Calculated properties

r2SCAN+rVV10//rev-vdW-DF2 run on CH3CH(CH3)NCCH2 on η2-CuAl(001), Al/Cu termination, axes chosen so that b < c < a (remark: the same calculation in rev-vdW-DF2 missed its lab check on binding energies) finished: harmonic free energy of adsorption at 10 Pa (200 °C) = -1.28 eV, harmonic free energy of adsorption at 10 Pa (300 °C) = -0.97 eV, harmonic free energy of adsorption at 10 Pa (400 °C) = -0.66 eV
optB88-vdW//rev-vdW-DF2 run on Ni(acac)2 adsorbed on Al-terminated NiAl(100), acac: acetylacetonate (remark: the same calculation in rev-vdW-DF2 missed its lab check on binding energies) finished: harmonic free energy of adsorption at 10 Pa (200 °C) = -5.28 eV, harmonic free energy of adsorption at 10 Pa (300 °C) = -4.92 eV, harmonic free energy of adsorption at 10 Pa (400 °C) = -4.56 eV